First-principles data

We ran LDA on neutral V(Hf) (site 2 of 2) in C4Hf3Ti (R-3m, No. 166) (calculated in a cell of 32 atoms) and found that its average DOS within approximately ±0.4 eV of the Fermi level is 0.293 states/eV per atom. When Ge5Mn6NdSi (P-6m2, No. 187) is calculated with GGA-PBE, the average DOS within approximately ±0.4 eV of the Fermi level is 0.903 states/eV per atom, the spin polarization ratio near the Fermi energy is 38.95 %, the max. atomic spin moment m_s is 2.762 μB and the ΔE_mix vs. P6/mmm NdMn6Ge6 and P6/mmm NdMn6Si6 is -5.866 meV atom⁻¹. We ran GGA-PBEsol on GeSn4 (C2/m, No. 12) and found that its average DOS within approximately ±0.4 eV of the Fermi level is 0.109 states/eV per atom. When a neutral Cd vacancy in CdAl4 (R-3m) (35-atom cell) is calculated with revPBE, the average DOS within approximately ±0.4 eV of the Fermi level is 0.378 states/eV per atom. We ran AM05 on S(N) in CHf2N (P4/mmm, No. 123) (12.5% S-doped) and found that its average DOS within approximately ±0.4 eV of the Fermi level is 0.222 states/eV per atom. We ran GGA-PBEsol on neutral V(Mo) in LaMo6S8 (R-3, No. 148) (calculated in a cell of 30 atoms) (remark: doubtful: the average over energy may be far from the value at the Fermi level itself, and can even change the other way) and found that its average DOS within approximately ±0.4 eV of the Fermi level is 0.308 states/eV per atom. When Ta2Nb2C3 (R3m) is calculated with BLYP, the average DOS within approximately ±0.4 eV of the Fermi level is 0.369 states/eV per atom. We ran r²SCAN on RbAu4In6 (P-6m2) and found that its average DOS within approximately ±0.4 eV of the Fermi level is 0.324 states/eV per atom. When Sb(S) (site 6 of 10) in a sheet of Hf2Nb2S10Zr (10% Sb-doped) is calculated with RPBE, the average DOS within approximately ±0.4 eV of the Fermi level is 0.331 states/eV per atom. When Cu(Mn) in L12 MnNi3 (1/8 substitution) is calculated with GGA-PBEsol, the average DOS within approximately ±0.4 eV of the Fermi level is 1.122 states/eV per atom, the spin polarization ratio near the Fermi energy is 8.54 %, the net spin magnetisation per cell is 31.99 μB and the max. atomic spin moment m_s is 3.007 μB. When MoN2Nb (P-6m2, No. 187) is calculated with GGA-PBE, the average DOS within approximately ±0.4 eV of the Fermi level is 0.417 states/eV per atom. We ran LDA on neutral Ca(Sn) in Ag2CaHfSn4 (P4/mmm, No. 123) (calculated in a cell of 32 atoms) and found that its average DOS within approximately ±0.4 eV of the Fermi level is 0.427 states/eV per atom.